Calculated properties

1. IrMn3Hf2 in R-3m, UUD spin structure: MS-B86bl (remark: doubtful: it includes the strain energy of another functional's geometry) E − E(FM start) -138.4 meV per Mn atom
2. Mn2C in Pnnm, spins up-up-down-down: r2SCAN (remark: doubtful) E − E(FM start) 127.5 meV per Mn atom
3. MnYC2 in Cmcm, up-down-up-down spin configuration: HSEsol (remark: doubtful: it includes the strain energy of another functional's geometry) E − E(FM start) 150.0 meV per Mn atom
4. Co2MnB4 in Immm, up-down-up-down spin configuration: rMS-RPBEl (remark: doubtful: it includes the strain energy of another functional's geometry) E − E(FM start) 28.02 meV per Mn atom
5. MnPdP in Pmmn, spins up-up-down-down: HSE06 (remark: doubtful: it includes the strain energy of another functional's geometry) E − E(FM start) 79.40 meV per Mn atom
6. BaMnOsO6 in P312, spins up-up-down: TM (remark: doubtful) E − E(FM start) -102.1 meV per Mn atom
7. MnN2Se2 in C2/m, UUD spin structure: rev-vdW-DF2 (remark: doubtful) E − E(FM start) 0.364 meV per Mn atom
8. MnAlGe in Pmmn, spins up-down-up-down: SOGGA (remark: doubtful: it includes the strain energy of another functional's geometry) E − E(FM start) 184.2 meV per Mn atom
9. PdMnSb4 in P2/m, spin spiral, turn angle 90°: HSE06 (remark: doubtful: it includes the strain energy of another functional's geometry) E − E(FM start) 3.260 meV per Mn atom
10. MnLaGe in Pmmn, spin spiral, turn angle 90°: LDA (remark: doubtful: it includes the strain energy of another functional's geometry) E − E(FM start) 30.97 meV per Mn atom
11. MnNi3Ga2 in P-3m1, spins 120° spiral: PBEsol (remark: doubtful) E − E(FM start) 7.580 meV per Mn atom
12. Mn3Si in P63/mmc, magnetic moments in a 120° arrangement: r2SCAN (remark: doubtful) E − E(FM start) -185.8 meV per Mn atom
13. Ir2MnTa in P4/mmm, spin spiral, turn angle 120°: BLYP (remark: doubtful) E − E(FM start) 37.05 meV per Mn atom
14. MnScAsO in P4/nmm, spin spiral, turn angle 90°: LDA (remark: doubtful: it includes the strain energy of another functional's geometry) E − E(FM start) 73.37 meV per Mn atom
15. ZrMnGe in P-62m, spins up-up-down: LDA E − E(FM start) 0.000 meV per Mn atom
16. Ir8ReMn in P4/m, UUD spin structure: AM05 (remark: doubtful) E − E(FM start) 16.54 meV per Mn atom